{"compound": "Sr3LaSbTe3", "space_group": "P4/mmm", "method": "r2SCAN+rVV10 with independent particles and HSE06's gap, where absorption reaches 1 per μm", "photon energy at which absorption reaches 1 per μm [eV]": 0.51}
{"compound": "Li2ZnO2", "space_group": "P42/nmc", "method": "r2SCAN+rVV10", "volume [Å³ per atom]": 9.5}
{"compound": "NaSnP", "space_group": "P63mc", "method": "vdW-DF3-opt2", "formation energy [eV per atom]": -0.33}
{"compound": "AgBiTe2", "space_group": "R-3m", "method": "r2SCAN+rVV10", "magnetic moment [μB per atom]": 0.00}
{"compound": "CaBe2P2", "space_group": "P-3m1", "method": "DFT-r2SCAN", "static dielectric constant": 14.2}
{"compound": "Y2Zn3Sn", "space_group": "P3m1", "method": "phonons alone in PBEsol, at 300 K", "mean free path of electrons at 300 K [nm]": 17.8}
{"compound": "VO2F", "space_group": "Cc", "method": "DFT-r2SCAN", "density [g/cm³]": 3.44, "cohesive energy [eV/atom]": 5.45}
{"compound": "LiPt2Cu", "space_group": "P63/mmc", "method": "DFT-r2SCAN", "volume [Å³ per atom]": 13.7}